Computed values

Within rev-vdW-DF2, atomic H adsorbed on Co/Si-terminated CoSi(100) precovered with 1.3 iPr-amd per nm² (1.56 nm² cell, iPr-amd: N,N'-diisopropylacetamidinate) is found to have a shortest bond from adsorbate H to surface Co of 1.63 Å and a shortest bond from adsorbate H to surface Si of 1.75 Å.